First-principles data

Compound  Method  Result
arsenic incorporated on the silicon site surrounded by 2 Ti, 2 Ge and 2 Si (plane 1, site 3) in sample 4 of Si0.5Ge0.5 contacted with amorphous Ti0.33(Si,Ge)0.67  a tunnelling model on HSE06 with spin–orbit coupling  log₁₀ of the contact resistance-area product in Ω·cm² -9.05
P hopping along Si²⁺-O-Sn(for Si³⁺) at a Si(110)/SiO2 interface, model A (across 30: Si-O-Si 151°) at +5.0% strain  r2SCAN (VASP, on a learned potential's structure, spin orbit: False)  formation energy with respect to the atom in crystalline silicon 3.34 eV; E_final − E_initial for the jump -1.11 eV
B-doped a-Ti0.50(Si,Ge)0.50/Si0.5Ge0.5 contact (wide-cell sample 7, dopant on Ge site 5 in plane 3, with 2 Ge and 2 Si neighbors)  a tunnelling model on HSE06 with spin–orbit coupling  log₁₀ of the contact resistance-area product in Ω·cm² -9.24
O-doped Cu Σ13(134) GB (interstitial site 1)  PET-MAD (a learned potential, grain ang: 18, relaxed ang: 13)  energy of segregation per defect -0.98 eV; excess volume V_ex 0.466 Å